AgK5Te3 (P-62m, no. 189); PW91; V/N: 44.3 Å³ per atom
Co6MoTa (P-6m2, no. 187), -1.5% (0001) biaxial strain; DFT-PBE; theoretical E_gap: 0.00 eV
CsO3Cl (P21/m); DFT-PBEsol; static dielectric constant: 5.0
BaNb2O6Ta (Amm2, no. 38); MACE-MPA-0 (machine-learned potential); lowest zone-center optical phonon frequency (negative if imaginary): 67.34 cm^-1
AlTi (Pnma, no. 62); DFT-PBEsol; crystallographic density D_x: 3.924 g/cm³; mean NN distance: 2.711 Å; a-axis length: 5.205 Å; cell length b: 4.482 Å; c-axis lattice parameter: 5.430 Å; average nearest-neighbor distance at the 2-coordinate Al site: 2.714 Å; vs measured: AlTi (P4/mmm): density = 3.9 g/cm³
MgO3Ti (R3m, no. 160); mBJ; average electron effective mass: 1.36 mₑ
TaW2 (Fmmm, no. 69), under uniaxial strain of +2.4% in the [001] direction; EAM (force field); strain-induced change in total energy: 9.440 meV/atom; stress along the uniaxial loading direction (positive for tension): 7.701 GPa
BaFe2HfSi2 (P4mm, no. 99), -0.8% (100) biaxial strain; DFT (LDA); V/N: 18.8 Å³ per atom
AgZn3 (P-6m2, no. 187), +1.2% (0001) biaxial strain; DFT-r2SCAN; V/N: 15.2 Å³ per atom
MgO2Zn (Cmmm, no. 65), +1.6% (001) biaxial strain; PBE+D3 (remark: without LO-TO splitting); highest phonon wavenumber at q = 0 (without LO–TO splitting): 588 cm^-1
BiKO6Zr2 (Pmm2, no. 25); DFT-PBE; V/N: 14.8 Å³ per atom
Pt2S3Se (P3m1, no. 156), external pressure of 1 GPa; optB88-vdW; theoretical E_gap: 0.22 eV
TiSn3Se8 (C2/m); r²SCAN+D3(BJ) (remark: doubtful); DOS within ~0.4 eV of E_F: 0.162 states/eV per atom
Ga2GeTe4 (R-3m, no. 166); DFT (LDA); V/N: 25.9 Å³ per atom
Ge2Si3Sn (P3m1, no. 156), +0.5% (0001) biaxial strain; GW (G₀W₀@PBE); theoretical E_gap: 0.55 eV
AlAs4Ga6P3 (R3m, no. 160), +1% (0001) biaxial strain; GFN1-xTB (tight binding); V/N: 23.3 Å³ per atom